Simulation summary

Ca4AuBiO (I4mm) by HSE06 → calculated band gap 0.00 eV
CaGa₂I₈ (calcium gallium iodide) (C2/m) by r²SCAN+rVV10 → volume per atom 43.1 Å³/atom
LiPuO2 (P21/c) by r²SCAN+U → calculated minimum direct energy gap 1.38 eV, calculated E_gap with SO coupling 1.13 eV
LaCuSb (P63/mmc) by r2SCAN → DOS at EF with SOC 0.10 per eV per atom
La₂MgRh₃Sb₄ (lanthanum magnesium rhodium antimonide) (P4̄m2) by r2SCAN → real part of the dielectric function at 633 nm 4.3, imaginary part of the dielectric function at 633 nm 12
spinel CuAl₅S₈ by r²SCAN shifted to the HSE06 gap → RI (long-wavelength limit) 2.43, electronic dielectric constant 5.93, refractive index at 589 nm 2.55, direct absorption onset at α = 1 μm⁻¹ 2.57 eV, calculated onset–gap separation (E_onset − E_gap) 0.08 eV, direct absorption onset at α = 10 μm⁻¹ 4.70 eV
AcZnAsO (P4/nmm) by r2SCAN → n(As 4s) per atom summed over filled states 1.7, centre of gravity of the occupied As 4s states with respect to the top of the valence band -10.59 eV, n(As 4p) per atom summed over filled states 4.3, centre of gravity of the occupied As 4p states with respect to the top of the valence band -2.40 eV, n(O 2p) per atom summed over filled states 4.6, centre of gravity of the occupied O 2p states with respect to the top of the valence band -3.35 eV
Fe3CoPt12 (P4/mmm) by r2SCAN → average QTAIM charge of Fe 1.05 e, average QTAIM charge of Co 0.78 e, average QTAIM charge of Pt -0.33 e